{"compound": "hexagonal NbRu4MoC6", "space_group": "P-6m2", "system": "uniaxial [0001] strain of +4.5%", "method": "PBEsol", "mean strain normal to the load axis [%]": -1.114}
{"compound": "tetragonal YPb2TaO6", "space_group": "P4/mmm", "method": "PET-OMat-S (machine-learned potential)", "cell volume per atom [Å3/atom]": 15}
{"compound": "Mo3NbS8", "space_group": "P-6m2", "method": "r2SCAN+D3(BJ)-ATM", "mean density of states in a window of roughly ±0.4 eV centred on EF [states/eV per atom]": 0.183}
{"compound": "monoclinic W2Mo2S3Te5", "space_group": "Pm", "system": "-1.2% (001) biaxial strain", "method": "rev-vdW-DF2", "lattice parameter a [angstrom]": 5.791, "cell parameter along the b axis [angstrom]": 3.347, "unit-cell parameter c [angstrom]": 13.66, "density [g/cm³]": 8.112, "average nearest-neighbor distance ⟨dNN⟩ [angstrom]": 2.595, "minimum first-shell distance around Te [angstrom]": 2.698}
{"compound": "orthorhombic CuAl2O2S2", "space_group": "Imma", "system": "uniaxial [010] strain of +0.5%", "method": "SevenNet-l3i5 (machine-learned potential)", "cell volume per atom [Å3/atom]": 13}
{"compound": "BaCo2Bi2O8", "space_group": "R-3", "method": "PBE+U", "cell volume per atom [Å3/atom]": 16}
{"compound": "rhombohedral AsI3", "space_group": "R-3", "method": "rev-vdW-DF2", "conduction-band effective mass [mₑ]": 0.46}
{"compound": "rhombohedral ScInO3", "space_group": "R3c", "method": "GW (G₀W₀@PBE)", "calculated band gap [eV]": 4.0}
{"compound": "Zr3Cl4F2", "system": "sheet, -0.75% uniaxial strain in its plane, at right angles to a shortest lattice vector", "method": "PW91", "VBM depth below vacuum [eV]": 4.1}
{"compound": "trigonal ordered Cd0.75Zn0.25Se", "space_group": "P3m1", "method": "PBEsol", "cell volume per atom [Å3/atom]": 27}
{"compound": "trigonal ordered NbS1.5Se0.5", "space_group": "P3m1", "method": "GFN1-xTB (tight binding)", "remark": "without LO-TO splitting", "ω_max(Γ) [cm⁻¹]": 342}
{"compound": "tetragonal LiFeP", "space_group": "P4/nmm", "method": "SevenNet-0 (machine-learned potential)", "E_f [eV per atom]": -0.7}
{"compound": "tetragonal NaMnP", "space_group": "P4/nmm", "system": "-1% (100) biaxial strain", "method": "SevenNet-0 (machine-learned potential)", "cell volume per atom [Å3/atom]": 17}
{"compound": "triclinic MgCd2HgS4", "space_group": "P1", "system": "P1 chemical order, 56% hetero-pairs", "method": "r2SCAN", "remark": "doubtful: it includes the strain energy of another functional's geometry", "configurational energy (Cm ordering taken as zero) [meV/atom]": -0.435}
{"compound": "monoclinic TaNbO5", "space_group": "Pm", "method": "optB88-vdW", "remark": "doubtful", "hole eff. mass (directional harmonic avg.) [mₑ]": 2.210}
{"compound": "tetragonal SiZrO4", "space_group": "I-4m2", "system": "-2.4% (001) biaxial strain", "method": "rigid-ion Morse (force field)", "remark": "doubtful: it relaxed to a cell whose proportions differ from the given one's by over 8%", "lowest zone-center optical phonon frequency (negative if imaginary) [cm⁻¹]": -71.77}